Crystal  Symmetry  Theory  Remark  B_0 [GPa]  expt.
Ga₃Al₃P₂As₄  P3m1, No. 156  PET-MAD-S 1.6 (machine-learned potential)  -  71  -
Zr₂OsCu  P4/mmm, No. 123  DFT-PBE  -  154  -
Mn₃NiTe₄  P2/m, No. 10  SevenNet-0 (machine-learned potential)  -  52  -
zinc-blende GaN  F-43m  revPBE  -  175  GaN (hexagonal, P63mc): bulk modulus 193 GPa (Voigt average of measured single-crystal stiffnesses)
ordered In₂Sc₀.₅Al₀.₅AsN₂  P3m1, No. 156  PET-MAD-S 1.6 (machine-learned potential)  -  99  -
Al2AsSb  Cm  SevenNet-l3i5 (machine-learned potential)  -  56  -
3C-germanium carbide  -  DFT-PBE  -  177  -
ordered SrHf₀.₅Ti₀.₅O₃  P4mm, No. 99  DFT-PBEsol  -  157  -
Ti3Mo3Ga4  Amm2  PET-OMAD-S (machine-learned potential)  -  166  -
Ni₃Ag₃Sn₂  P-4m2, No. 115  SevenNet-l3i5 (machine-learned potential)  doubtful: it relaxed to a cell whose proportions differ from the given one's by over 8%  121  -
Pd6SiGe2  P-6  PET-OMAD-S (machine-learned potential)  -  169  -
TiNbAl₆  C2/m, No. 12  PET-OMAD-S (machine-learned potential)  -  107  -
ordered NaO₃I₀.₇₅Br₀.₂₅  R3, No. 146  MACE-MPA-0 (machine-learned potential)  -  21  -
scandium aluminate  R3c, No. 161  rigid-ion Morse (force field)  -  212  ScAlO3 (orthorhombic perovskite, Pnma): bulk modulus 218 GPa (298 K)
In2GaN3  Cm  r2SCAN+D3(BJ)-ATM  -  158  -
InAlSe₃  R32, No. 155  DFT-PBE  -  64  -
Zr₂CoNiSi₄  Pm, No. 6  PET-OMat-S (machine-learned potential)  -  129  -
K2AlF5  P4/mmm  DFT-PBEsol  -  29  -
Ti₂TaRuO₈  Immm, No. 71  MACE-MPA-0 (machine-learned potential)  -  208  -
BPS₂O₂  C2, No. 5  DFT (LDA)  -  58  -
ordered MoAs₀.₅P₀.₅  Pmc2₁, No. 26  PET-OMat-S (machine-learned potential)  -  174  -
ordered Hf₀.₅Zr₀.₅N  P4/mmm, No. 123  DFT-PBEsol  -  277  -
fcc lanthanum  Fm-3m, No. 225  PET-OMat-S (machine-learned potential)  -  21  bulk modulus 24.8 GPa (fcc)
PdNiGe2  Pmn21  MACE-MPA-0 (machine-learned potential)  -  119  -